First-principles data

polar orthorhombic (Pca21) HfO2 with Mg on 3.12% of the cation sites, compensating vacancies on 1.56% of the O sites and uncompensated vacancies on 1.56% of the O sites, stress-free, one quasi-random Hf31MgO62 cell, uniform polarization reversal through the tetragonal structure
functional: HSE06 on r2SCAN+rVV10 geometries
remark: not checked against measurements
energy barrier for polarization reversal: 67.9 meV per formula unit

monoclinic HfO2 (space group P2_1/c), complex of a substitutional Mg impurity at the Hf site and a substitutional W impurity at the Hf site, charge +1, spin 1/2, about C1 symmetry, nucleus: O with 3 Hf at 2.03 to 2.14 Å, 2.79 Å from the atom with the most spin
functional: PBEsol on HSE06 geometries
remark: this charge is never the stable one
isotropic part of the ¹⁷O hyperfine tensor: -4.49 MHz
¹⁷O dipolar hyperfine coupling T (A∥ = a_iso + 2T): -10.3 MHz
oxygen-17 quadrupole coupling constant (QCC): -1.26 MHz
∫(ρ↑ − ρ↓) dV over the atom's Voronoi cell: 0.065 electrons

gaseous IrH(PF3)2, name: hydridobis(trifluorophosphine)iridium
functional: binary-encounter-Bethe (BEB) theory on G0W0 levels//ωB97X-D3(BJ)
remark: not checked against measurements
10 eV total electron ionisation (EI) cross-section: 0.362 Å²
12 eV total electron ionisation (EI) cross-section: 1.26 Å²
15 eV total electron ionisation (EI) cross-section: 2.72 Å²
20 eV total electron ionisation (EI) cross-section: 5.79 Å²
30 eV total electron ionisation (EI) cross-section: 11.5 Å²
50 eV total electron ionisation (EI) cross-section: 16.9 Å²

F GB diffusion in fcc Al (along the Σ3(112)[1-10] STGB)
functional: RPBE
remark: the same calculation in r2SCAN missed its lab check
Em(F_Al–V_Al) along [1-10]: 0.52 eV
Em(F_Al–V_Al) along [11-1]: 0.70 eV
migration activation energy Em of the F interstitial along [1-10]: 0.17 eV
migration activation energy Em of the F interstitial along [11-1]: 0.59 eV

TiSi2 (space group Cmcm), substrate-free layer, 1.07 nm thick, parallel to the (001) plane, 6 atomic layers
functional: RPBE on rescaled r2SCAN geometries
remark: not checked against measurements
per-atom excess energy E_exc vs. bulk (0 K): 0.239 eV/atom
energy relative to bulk, normalised to the nominal surface area (T = 0 K): 1.42 J/m²

reaction 2 Ni(acac)2(g) + 7 AlI3(g) + 13/2 H2(g) → Ni2Al3(s) + 4 Al(acac)I2(g) + 13 HI(g), acac: acetylacetonate
functional: rev-vdW-DF2
remark: this method missed its lab check, putting depositions too far uphill
reaction energy (electronic): -0.76 eV
Gibbs reaction energy at 200 °C, all gases at 1 bar each: -1.86 eV
Gibbs reaction energy at 300 °C, all gases at 1 bar each: -2.04 eV
Gibbs reaction energy at 400 °C, all gases at 1 bar each: -2.22 eV

ordered Hf0.5Zr0.5O2 (space group Pc), complex of a substitutional N impurity at the O site and a substitutional Y impurity at the Hf site, an ordered alloy, in its lowest form at each charge
functional: r²SCAN
remark: the supercell may bias an open shell's anisotropy; not checked against measurements
algebraically smallest eigenvalue of Pij, the elastic dipole tensor, in the +3 charge state with EF at the valence-band edge (positive if the crystal expands): 14.7 eV
median eigenvalue of Pij for q = +3 and EF = Ev (positive = lattice expansion): 19.8 eV
maximum eigenvalue of the elastic dipole tensor Pij for q = +3 and EF = E_VBM (positive = expansive): 24.3 eV

Sn (space group I4_1/amd), white-tin-type structure, in tension along [100], other stresses relaxed
functional: r²SCAN
ε_trans along [010] at ε_axial = +1%: -0.5 %
ε_trans along [010] at ε_axial = +2.5%: -1.4 %
ε_trans along [010] at ε_axial = +3.8%: -2.4 %
ε_trans along [010] at ε_axial = +4.4%: -3.0 %
ε_trans along [010] at ε_axial = +4.7%: -3.7 %

entrance-channel complex of the gas-phase TaBr5 + H2O2 → Ta(OOH)Br4 + HBr protolysis, singlet
functional: PW6B95-D3(BJ)//ωB97X-D3(BJ)
remark: not checked against measurements
relative enthalpy at 298 K (vs. separated reactants): -63.7 kJ/mol

AlAs (F-43m) with Si on 6.25% of the As sites (1.4×10²¹ cm⁻³), periodic array of neutral dopants, at the undoped r2SCAN lattice, no spin-orbit coupling
functional: TASK on r2SCAN geometries
remark: the same calculation in HSE06 missed its lab check; the mass is rough, as the band is strongly mixed
free-hole optical mass m_opt: 0.562 mₑ
unscreened free-carrier plasma energy: 1.83 eV

aqueous cleavage of the Si-O bond of Si(OH)-O at a corner of the prism Si6O9, on the edge between its two triangles, whose other corners bear H (a cluster model of SiO2) by water (helped by H3PO4), 3 further explicit waters, etchant at 1 mol/L, associative path
functional: LC-ωPBE-D3(BJ)/SMD//B3LYP-D4
remark: this method missed its lab check
Gibbs free energy change from the separated reactants to the product complex at 25 °C: 24.2 kJ/mol

zinc-blende Si0.5Ge0.5 (space group F-43m), complex of a Ge monovacancy and an interstitial H atom, an ordered alloy, net spin 0 μB at charge -1 and 1 μB at charge -2
functional: DD-r2SCAN
remark: the same atoms are lower as another defect; the spin is unsure
(2-/-) thermodynamic transition level above the valence band edge: 0.93 eV
(2-/-) thermodynamic transition level below the conduction band edge: 0.17 eV